Calculated properties

interstitial hydrogen in amorphous InGaZnO₄ (electron chemical potential at the CBM, ½H₂ as the reservoir) was studied in DD-PBE0 (remark: a learned potential made the glass; not checked against measurements), where its site-to-site variation (standard deviation) of ΔHf for the defect with charge +1 equals 0.25 eV and its standard deviation of the formation energy over sites in charge state -1 (only hydride configurations counted for charge -1) equals 0.32 eV.